DFT results

At the PW91 level, cubic AlB3P4 (space group No. 215) (+4.5% uniaxial strain along [111]) shows a hole conductivity effective mass (directional harmonic mean) of 0.315 m_e.